First-principles data

With rev-vdW-DF2//r²SCAN+rVV10, we obtain for SiMe3(NHSiMe3) adsorbed on bare GaN(10-10) (coverage 0.55 per nm², reacted: split into Si2C5H16N (on Ga and N) and CH3 (on Ga), 1 Si-C bond opened) (remark: not checked against measurements; other products may be lower) an adsorption energy of the reacted state relative to the gas-phase molecule (negative if exothermic) of -3.16 eV.